Crystal & Functional & −ΔE_ads(CO) [kJ mol⁻¹] & −ΔE_ads(N₂) [kJ mol⁻¹] & −ΔE_ads(CO₂) [kJ mol⁻¹] & D_f [angstrom] \\
\hline
Cu-[Ga]-CHA zeolite with 0 Ge & PBE-D3 & 168 & 88.3 & 37.9 & 3.3 \\